Computed values

formula  space group  functional  spin Hall conductivity (HSE06) [ħ/e S/cm]  σ$_{SH}$ (HSE06, spin ∥ spin current) [ħ/e S/cm]
tetragonal AgHg$_2$AlTe$_4$  I$\bar{4}$2m  HSE06, intrinsic part, bands filled at 300 K  -5  0